DFT results

Formula, Space group, System, Functional, Remark, Specific surface energy [J/m²]
gallium vanadate (001), "C2/m, #12", 18.6 Å thin film, optB88-vdW, doubtful: it includes the strain energy of another functional's geometry, 0.45
CuPt (001), "I4_1/amd, #141", 3.8 Å thin film, PBEsol, -, 2.16